{"formula": "C6H10Cl4N4Sn", "sg": "No. 2", "xc": "mTASK", "computed bandgap energy [eV]": 2.51}
{"formula": "La4 Ni1 O8", "sg": "No. 65", "xc": "evGW0@r²SCAN", "computed bandgap energy [eV]": 2.76}
{"formula": "O2 Se1", "sg": "No. 26", "case": "P = 4 GPa", "xc": "HSE06+D3", "first-shell O bond distance (max.) [Å]": 1.784, "volume change [%]": -13.16}
{"formula": "VSn2TaO8", "sg": "Immm", "xc": "HSE", "ΔH_f [eV atom⁻¹]": -2.26}
{"formula": "delafossite YCuO2", "sg": "R-3m", "xc": "B1WC", "computed direct gap E_g,dir [eV]": 4.001}
{"formula": "Ag2 B1 Ga1 Se4", "sg": "No. 121", "xc": "GGA-PBEsol", "average volume per atom [Å^3/atom]": 21.5}
{"formula": "Ag1 Ga1 La2", "sg": "No. 225", "case": "using the La2AgSi cell parameters", "xc": "GGA-PBEsol", "bulk modulus K [GPa]": 64}
{"formula": "Cd3 Hg4 Se2 Te5", "sg": "No. 160", "xc": "SevenNet-0 (machine-learned potential)", "G_Hill [GPa]": 9.29, "aggregate Young's modulus Y (VRH) [GPa]": 25.61, "elastic stiffness coefficient c11 [GPa]": 49.35, "elastic stiffness coefficient c12 [GPa]": 28.62, "elastic stiffness coefficient c13 [GPa]": 26.74, "elastic stiffness coefficient c33 [GPa]": 55.15}
{"formula": "Al2 S3", "sg": "No. 109", "xc": "PET-OMAD-S (machine-learned potential)", "bulk modulus K [GPa]": 31}
{"formula": "Ne", "sg": "No. 225", "xc": "DFT-LDA", "average volume per atom [Å^3/atom]": 14.1}
{"formula": "In5Ga3Te8", "sg": "Pm", "xc": "DFT-LDA", "average volume per atom [Å^3/atom]": 27.3}
{"formula": "PbTi4O9", "sg": "C2", "xc": "r²SCAN", "average electron effective mass [m0]": 4.05}